Computed values

harmonic transition-state theory on RPBE//rev-vdW-DF2 run on the reaction AlH2Br* → AlHBr* + H* on Al-terminated D023-ZrAl3(110) finished: log10(k_f/s⁻¹) at 200 °C = 10.1, log10(k_f/s⁻¹) at 300 °C = 10.7, log10(k_f/s⁻¹) at 400 °C = 11.2, log10 of the backward rate constant in site⁻¹ s⁻¹ at 300 °C and unit coverages = 11.6, log10 of the reactive sticking coefficient at 300 °C = 0.0
harmonic transition-state theory on rev-vdW-DF2 run on CH2C(O)CHCO* + O* → CHC(O)CHCO* + OH* step on the (100) surface of Rh (remark: this method missed its lab check on barriers) finished: log10 of the forward rate constant in site⁻¹ s⁻¹ at 200 °C and unit coverages = 0.2, log10 of the forward rate constant in site⁻¹ s⁻¹ at 300 °C and unit coverages = 2.3, log10 of the forward rate constant in site⁻¹ s⁻¹ at 400 °C and unit coverages = 3.8, log10 of the backward rate constant in site⁻¹ s⁻¹ at 300 °C and unit coverages = 5.1
harmonic transition-state theory on rev-vdW-DF2 run on reaction Al(CH3)3* → Al(CH3)2* + CH3* on Al-terminated RuAl(100) whose surface already holds 11.2 CO per nm², supercell area of 1.07 nm² (remark: this method missed its lab check on clean surfaces' barriers; it may split as it lands; the surface itself rearranges; the layer rearranges into a higher form than its reference, and a lower one may exist; the path may rise further; only an estimate, as no saddle converged) finished: log10(k_f/s⁻¹) at 200 °C = -36.5, log10(k_f/s⁻¹) at 300 °C = -28.7, log10(k_f/s⁻¹) at 400 °C = -23.3
harmonic transition-state theory on optB88-vdW//rev-vdW-DF2 run on the reaction Co(NO)* → Co* + NO* on Co/Si-terminated CoSi2(110) (remark: the same calculation in rev-vdW-DF2 missed its lab check on barriers) finished: log10(k_f/s⁻¹) at 200 °C = 8.2, log10(k_f/s⁻¹) at 300 °C = 9.2, log10(k_f/s⁻¹) at 400 °C = 9.9, log10 of the backward rate constant in site⁻¹ s⁻¹ at 300 °C and unit coverages = 4.9
harmonic transition-state theory on rev-vdW-DF2 run on (CH3)2NNH2* → CH3N(CH2)NH2* + H* on Ru(0001) at a DMBD precoverage of 1.3 nm⁻², 1.59 nm² cell, dmbd: 2,3-dimethylbutadiene (remark: this method missed its lab check on clean surfaces' barriers; may be too fast, as any rise to the separated fragments isn't counted) finished: log10(k_f/s⁻¹) at 200 °C = 7.5, log10(k_f/s⁻¹) at 300 °C = 8.4, log10(k_f/s⁻¹) at 400 °C = 9.0
harmonic transition-state theory on RPBE//rev-vdW-DF2 run on elementary step Ir(acac)(CO)2* → Ir(CO)2* + acac* on Ir(211) predosed with Si to 2.2 per nm², 1.82 nm² cell, acac: acetylacetonate (remark: the saddle has no imaginary mode on a rigid slab; may be too fast, as any rise to the separated fragments isn't counted) finished: log10(k_f/s⁻¹) at 200 °C = 9.1, log10(k_f/s⁻¹) at 300 °C = 10.1, log10(k_f/s⁻¹) at 400 °C = 10.7, log10 of the reactive sticking coefficient at 300 °C = -1.8
harmonic transition-state theory on rev-vdW-DF2 run on CH3CH2I* → CH3CHI* + H* on Mo(110) precovered with 2.7 CH2CHCH2/nm², supercell area of 1.12 nm² (remark: this method missed its lab check on clean surfaces' barriers; the barrier may be too high, as the path starts above the reactants' lowest state; may be too fast, as any rise to the separated fragments isn't counted; a reactant or product has no intact minimum; further bonds break past the saddle) finished: log10(k_f/s⁻¹) at 200 °C = 4.6, log10(k_f/s⁻¹) at 300 °C = 6.0, log10(k_f/s⁻¹) at 400 °C = 6.9
harmonic transition-state theory on optB88-vdW//rev-vdW-DF2 run on the reaction CH3OH* → CH3* + OH* on Al-terminated NiAl(100) (remark: the same calculation in rev-vdW-DF2 missed its lab check on barriers) finished: log10(k_f/s⁻¹) at 200 °C = 6.0, log10(k_f/s⁻¹) at 300 °C = 7.6, log10(k_f/s⁻¹) at 400 °C = 8.7, log10 of the backward rate constant in site⁻¹ s⁻¹ at 300 °C and unit coverages = -14.4, log10 of the reactive sticking coefficient at 300 °C = -0.2